Calculated properties

Within LAK on r2SCAN geometries, an O atom (bonded to 1 Ga and 3 Zn; 3.34 Å from the defect) at interstitial H (charge -1; as a hydroxyl; nearest metals Ga at 2.4 Å, Zn at 2.5 Å, Zn at 2.6 Å, Ga at 2.8 Å and Ga at 3.0 Å) in amorphous In-Ga-Zn oxide (In:Ga:Zn = 1:1:4) (remark: such values missed their lab check; a learned potential made the glass; it may ionize in a larger cell; metals trap two of the electrons, and in HSE06 such forms are almost never as stable as charge +1) is found to have a quadrupole coupling C_Q of ¹⁷O of -3.82 MHz.
Within optB88-vdW//rev-vdW-DF2, cyclic C(CH₂CH₃)CH₂CH₂CH₂CH adsorbed on the Rh(211) surface (remark: the same calculation in rev-vdW-DF2 missed its lab check on binding energies) is found to have a harmonic free energy of adsorption at 10 Pa (200 °C) of -0.73 eV, a harmonic free energy of adsorption at 10 Pa (300 °C) of -0.45 eV and a harmonic free energy of adsorption at 10 Pa (400 °C) of -0.18 eV.